Simulation summary

## Sn₃SiO₈ (space group C2/m)
optB88-vdW results
mean electron effective mass: 0.23 electron masses

## In₄PAs₃ (space group R3m)
LAK results
mean electron effective mass: 0.06 electron masses